Calculated properties

211 MAX phase V<sub>2</sub>AlC / revTPSS / N(E) within ~0.2 eV of E<sub>F</sub>: 0.550 states/eV per atom
Ti2OTeCl2 (Pmm2) / DFT-PBE / N(E) within ~0.2 eV of E<sub>F</sub>: 0.571 states/eV per atom
In2GaAlSe6 (R3), -1.5% uniaxial strain along [11-20], other dimensions held / DFT-PBE (remark: doubtful: the k-mesh, or the interpolation on it, may be too coarse) / N(E) within ~0.2 eV of E<sub>F</sub>: 0.015 states/eV per atom
monoclinic TiTaW<sub>2</sub>N<sub>4</sub> (P2/m, monoclinic), 2.5 GPa / DFT-PBE / N(E) within ~0.2 eV of E<sub>F</sub>: 0.536 states/eV per atom
rammelsbergite (NiAs<sub>2</sub>) (Pnnm, orthorhombic), (001) in-plane biaxial strain of +1.6% / r²SCAN+rVV10 / N(E) within ~0.2 eV of E<sub>F</sub>: 0.379 states/eV per atom
PtNi3GeSi3 (Pm), +0.8% biaxial strain in the (001) plane / rVV10 / N(E) within ~0.2 eV of E<sub>F</sub>: 0.343 states/eV per atom / strain energy per atom: 1.179 meV atom⁻¹ / ⟨σ<sub>∥</sub>⟩ (tension positive): 1.763 GPa
tetragonal AuCuAl<sub>4</sub> (I422, tetragonal) / PW91 / N(E) within ~0.2 eV of E<sub>F</sub>: 0.335 states/eV per atom
orthorhombic ZrTiN (Cmmm, orthorhombic), -2% [010] uniaxial strain / DFT (LDA) / N(E) within ~0.2 eV of E<sub>F</sub>: 0.541 states/eV per atom
NbPS (Immm), +1.5% uniaxial strain along [100] / DFT-PBE / N(E) within ~0.2 eV of E<sub>F</sub>: 0.581 states/eV per atom
rhombohedral ZrMoMn<sub>2</sub>Ru<sub>4</sub> (R-3m, rhombohedral), (0001) in-plane biaxial strain of -0.75% / DFT (LDA) / N(E) within ~0.2 eV of E<sub>F</sub>: 0.780 states/eV per atom / spin polarization ratio near the Fermi energy: 49.93 % / maximum local spin moment: 3.162 μB
monoclinic Ag<sub>3</sub>In<sub>4</sub>Sb (Pm, monoclinic), [100]–[010] shear strain: +0.75% / DFT-PBEsol / N(E) within ~0.2 eV of E<sub>F</sub>: 0.367 states/eV per atom / strain energy per atom: 0.055 meV atom⁻¹ / σ<sub>shear</sub>: 0.106 GPa
hexagonal BaReO<sub>3</sub> (P6<sub>3</sub>/mmc, hexagonal) / rev-vdW-DF2 / N(E) within ~0.2 eV of E<sub>F</sub>: 0.489 states/eV per atom
TiWO5 (Amm2), +1.5% uniaxial strain along [001] / DFT-r2SCAN / N(E) within ~0.2 eV of E<sub>F</sub>: 0.051 states/eV per atom / strain energy per atom: 1.928 meV atom⁻¹ / axial stress under uniaxial loading (tensile positive): 3.072 GPa
orthorhombic FeCoPtNi (Pmmm, orthorhombic), (001) in-plane biaxial strain of -1% / DFT-PBEsol / N(E) within ~0.2 eV of E<sub>F</sub>: 0.741 states/eV per atom / mean carrier speed at the Fermi energy: 3.608 10⁵ m/s / spin polarization ratio near the Fermi energy: -45.35 % / maximum local spin moment: 2.893 μB
cubic Pd<sub>3</sub>In (Pm-3m, cubic) / DFT-PBEsol / N(E) within ~0.2 eV of E<sub>F</sub>: 0.796 states/eV per atom / mean carrier speed at the Fermi energy: 3.564 10⁵ m/s / isotropic shear modulus μ (Hill approximation): 48.60 GPa / Young's modulus (Voigt–Reuss–Hill average): 133.3 GPa / E − E(I4/mmm, form 1): 27.60 meV atom⁻¹ / Voigt-Reuss-Hill Poisson ratio ν<sub>VRH</sub>: 0.371
tetragonal IrPtAl<sub>2</sub> (P4/mmm, tetragonal), (001) in-plane biaxial strain of +3% / WC / N(E) within ~0.2 eV of E<sub>F</sub>: 0.300 states/eV per atom
tetragonal Na<sub>2</sub>BaNBr (P4/mmm, tetragonal), fixed Na<sub>2</sub>BaNI cell / DFT-r2SCAN / N(E) within ~0.2 eV of E<sub>F</sub>: 0.291 states/eV per atom
cubic HfCoSi (F-43m, cubic) / r²SCAN+rVV10 / N(E) within ~0.2 eV of E<sub>F</sub>: 0.860 states/eV per atom / mean carrier speed at the Fermi energy: 2.353 10⁵ m/s / spin polarization ratio near the Fermi energy: -73.55 % / maximum local spin moment: 0.692 μB
In2Ni3Sn2 (C2/m) / WC / N(E) within ~0.2 eV of E<sub>F</sub>: 0.606 states/eV per atom
rhombohedral SnCd<sub>4</sub>S<sub>4</sub>Se (R3m, rhombohedral), fixed SnGe<sub>4</sub>S<sub>4</sub>Se cell / DFT (LDA) / N(E) within ~0.2 eV of E<sub>F</sub>: 0.123 states/eV per atom
rhombohedral Sn<sub>5</sub>Bi<sub>3</sub> (R3m, rhombohedral) / DFT (LDA) / N(E) within ~0.2 eV of E<sub>F</sub>: 0.443 states/eV per atom
rhombohedral InGaTe<sub>2</sub> (R-3m, rhombohedral) / DFT-r2SCAN / N(E) within ~0.2 eV of E<sub>F</sub>: 0.413 states/eV per atom / mean carrier speed at the Fermi energy: 9.248 10⁵ m/s
TaSnS<sub>4</sub>, atomically thin sheet / DFT-r2SCAN / N(E) within ~0.2 eV of E<sub>F</sub>: 0.406 states/eV per atom
TiW2NbSi4 (Pmm2) / DFT-PBE / N(E) within ~0.2 eV of E<sub>F</sub>: 0.462 states/eV per atom
hexagonal TiCo (P-6m2, hexagonal) / DFT-PBEsol / N(E) within ~0.2 eV of E<sub>F</sub>: 1.388 states/eV per atom / mean carrier speed at the Fermi energy: 2.203 10⁵ m/s
trigonal ZrMoCN (P-3m1, trigonal), (0001) in-plane biaxial strain of -3% / DFT-PBEsol / N(E) within ~0.2 eV of E<sub>F</sub>: 0.552 states/eV per atom / strain energy per atom: 27.48 meV atom⁻¹ / ⟨σ<sub>∥</sub>⟩ (tension positive): -13.76 GPa
orthorhombic Zr<sub>2</sub>TiNbN<sub>4</sub> (Pmmm, orthorhombic) / rev-vdW-DF2 / N(E) within ~0.2 eV of E<sub>F</sub>: 0.397 states/eV per atom
tetragonal VCoB<sub>2</sub> (I-4m2, tetragonal), fixed MnCoB<sub>2</sub> cell / DFT-PBE / N(E) within ~0.2 eV of E<sub>F</sub>: 0.456 states/eV per atom
TiSn2Se6 (R-3), -0.5% biaxial strain in the (0001) plane / DFT (LDA) / N(E) within ~0.2 eV of E<sub>F</sub>: 0.482 states/eV per atom / strain energy per atom: 0.372 meV atom⁻¹ / ⟨σ<sub>∥</sub>⟩ (tension positive): -0.492 GPa
orthorhombic AlB<sub>3</sub>N<sub>2</sub>Sb<sub>2</sub> (Pmm2, orthorhombic) / DFT-r2SCAN / N(E) within ~0.2 eV of E<sub>F</sub>: 0.093 states/eV per atom
CoNi3Si4 (Pm) / DFT-PBEsol / N(E) within ~0.2 eV of E<sub>F</sub>: 0.292 states/eV per atom
CsTiBr3 (P63/mmc) / DFT-PBEsol / N(E) within ~0.2 eV of E<sub>F</sub>: 0.546 states/eV per atom / spin polarization ratio near the Fermi energy: 86.55 % / maximum local spin moment: 0.772 μB